{"compound": "the reactant complex of the gas-phase reaction Hf(CH3)2Cp2 + Si(OH)(OSiH3)3 → Hf(CH3)Cp2(OH) + Si(CH3)(OSiH3)3", "system": "singlet; second reactant: a molecular model of a lone silanol; surface modeled: silica", "method": "ωB97M-V//ωB97X-D3(BJ)", "remark": "not checked against measurements", "enthalpy at 298 K relative to the separated reactants [kJ/mol]": -30.8}
{"compound": "reactant complex of the gas-phase oxidative addition Ru(Me-amd)2(CO) + HCl → RuH(Me-amd)2Cl(CO)", "system": "singlet; Me-amd: N,N'-dimethylacetamidinate", "method": "ωB97M-V//ωB97X-D3(BJ)", "remark": "not checked against measurements", "enthalpy at 298 K relative to the separated reactants [kJ/mol]": -30.4}
{"compound": "the product complex of the gas-phase ligand exchange MoH2Cp2 + BCl3 → MoHCp2Cl + BHCl2", "system": "singlet", "method": "r2SCAN-D4//ωB97X-D3(BJ)", "remark": "not checked against measurements", "enthalpy at 298 K relative to the separated reactants [kJ/mol]": -39.9}
{"compound": "reactant complex (RC) for RhCl(CO)2 + CH3CH(CH3)OH → Rh(CH3CH(CH3)O)(CO)2 + HCl (protolysis, gas phase)", "system": "singlet spin state", "method": "ωB97M-V//ωB97X-D3(BJ)", "remark": "not checked against measurements", "enthalpy at 298 K relative to the separated reactants [kJ/mol]": -125.6}
{"compound": "the reactant complex of the gas-phase ligand exchange Al(CH3CH(CH3)O)(CH3)2 + BH3 → AlH(CH3CH(CH3)O)(CH3) + BH2CH3", "system": "singlet", "method": "PBE0-D3(BJ)//ωB97X-D3(BJ)", "remark": "not checked against measurements", "enthalpy at 298 K relative to the separated reactants [kJ/mol]": -165.1}
{"compound": "pre-reactive complex of the abstraction RhCl(PF3)2 + SiCl3 → Rh(PF3)2 + SiCl4 in the gas phase", "system": "doublet spin state", "method": "PBE0-D3(BJ)//ωB97X-D3(BJ)", "remark": "not checked against measurements", "enthalpy at 298 K relative to the separated reactants [kJ/mol]": -187.4}
{"compound": "product complex of the gas-phase reaction CoCp(CO)2 + SiH(NH2)3 → CoH(CO)2 + Si(NH2)3(cyclo[CHCHCHCHCH])", "system": "singlet; second reactant: a molecular model of a hydride on nitride; surface modeled: silicon nitride", "method": "PBE0-D3(BJ)//ωB97X-D3(BJ) (ωB97X-V for some structures)", "remark": "not checked against measurements", "enthalpy at 298 K relative to the separated reactants [kJ/mol]": 44.3}
{"compound": "an intermediate of the gas-phase ligand exchange TiCl4 + AlH(CH3)2 → TiHCl3 + Al(CH3)2Cl", "system": "singlet, with both the old and the new bonds", "method": "r2SCAN-D4//ωB97X-D3(BJ)", "remark": "not checked against measurements", "enthalpy at 298 K relative to the separated reactants [kJ/mol]": -83.3}
{"compound": "reactant-side complex (gas-phase oxidative addition, Co(CO)3 + SiH2Cl2 → CoH(SiHCl2)(CO)3)", "system": "doublet spin state", "method": "ωB97M-V//ωB97X-D3(BJ)", "remark": "not checked against measurements", "enthalpy at 298 K relative to the separated reactants [kJ/mol]": -37.8}
{"compound": "reactant complex of the gas-phase abstraction Ir(MeCp)(cod) + CH3 → Ir(cyclo[C(CH2)CHCHCHCH])(cod) + CH4", "system": "doublet; cod: 1,5-cyclooctadiene", "method": "PW6B95-D3(BJ)//ωB97X-D3(BJ)", "remark": "not checked against measurements", "enthalpy at 298 K relative to the separated reactants [kJ/mol]": -8.5}
{"compound": "reactant complex of the gas-phase oxidative addition Rh(acac) + HCl → RhH(acac)Cl", "system": "triplet; acac: acetylacetonate", "method": "PW6B95-D3(BJ)//ωB97X-D3(BJ)", "remark": "not checked against measurements; a ground state's spin is unsure", "enthalpy at 298 K relative to the separated reactants [kJ/mol]": -55.4}
{"compound": "reactant complex of the gas-phase protolysis WH2Cp2 + CH3OH → WH2(CH3O)Cp + CpH", "system": "singlet spin state", "method": "r2SCAN-D4//ωB97X-D3(BJ)", "remark": "not checked against measurements", "enthalpy at 298 K relative to the separated reactants [kJ/mol]": -29.5}
{"compound": "reactant complex of the gas-phase reaction Ru(cyclo[CHCHCHCHN])(EtCp) + Si(OH)(OSiH3)3 → Ru(EtCp)(OH) + Si(OSiH3)3(cyclo[NCHCHCHCH])", "system": "singlet; second reactant: a molecular model of a lone silanol; surface modeled: silica", "method": "PBE0-D3(BJ)//ωB97X-D3(BJ)", "remark": "not checked against measurements", "enthalpy at 298 K relative to the separated reactants [kJ/mol]": -62.9}
{"compound": "product-side complex on the gas-phase ligand-exchange pathway from TaBr5 + Zn(C2H5)2 to Ta(C2H5)Br4 + Zn(C2H5)Br", "system": "singlet spin state", "method": "PBE0-D3(BJ)//ωB97X-D3(BJ)", "remark": "not checked against measurements", "enthalpy at 298 K relative to the separated reactants [kJ/mol]": -115.1}
{"compound": "intermediate of the gas-phase ligand exchange WH2Cp2 + AlCl3 → WH2CpCl + AlCpCl2", "system": "singlet, with both the reactant and the product bonds", "method": "ωB97M-V//ωB97X-D3(BJ)", "remark": "not checked against measurements", "enthalpy at 298 K relative to the separated reactants [kJ/mol]": 19.9}
{"compound": "an intermediate of the gas-phase insertion ZrF4 + SiH2 → Zr(SiH2F)F3", "system": "singlet, with both the old and the new bonds", "method": "PW6B95-D3(BJ)//ωB97X-D3(BJ)", "remark": "not checked against measurements", "enthalpy at 298 K relative to the separated reactants [kJ/mol]": -115.6}